Calculated properties

WCrMn₄ in F4̄3m, antimony atom occupying a chromium lattice site (SbCr), 1 in 4 / r²SCAN / substitution energy E_sub 0.63 eV
Pd₃In₇ in Im3̄m, hafnium atom occupying an indium lattice site (HfIn) (7-fold site), 1 in 28 / HSE06 / substitution energy E_sub 0.64 eV
Zr6RuBi2 in P31m, Sc substituting for Zr (13-fold site), 1 in 18 / LDA (remark: doubtful: it includes the strain energy of another functional's geometry) / substitution energy E_sub -0.24 eV
Nb4RhPt3 in P4/mmm, Ti substituting for Nb (next to 4 Nb and 8 Pt), 1 in 16 / PBEsol (remark: doubtful) / substitution energy E_sub -0.50 eV
wurtzite-stannite Ag₂ZnGeS₄, mercury atom occupying a zinc lattice site (HgZn), 1 in 4 / PET-OMat-S (machine-learned potential) / substitution energy E_sub 1.31 eV
TiAl3-type Pd3In in I4/mmm, Ag substituting for In, 1 in 8 / r2SCAN+SOC (remark: doubtful: it includes the strain energy of another functional's geometry) / substitution energy E_sub 1.81 eV
P₄N₆O in Pnnm, germanium atom occupying a phosphorus lattice site (GeP) (next to 4 N), 1 in 16 / HSE06 / substitution energy E_sub 3.94 eV
Ag₂CdSiS₃Se in Cm, arsenic atom occupying a selenium lattice site (AsSe), 1 in 4 / SevenNet-l3i5 (machine-learned potential) / substitution energy E_sub 1.25 eV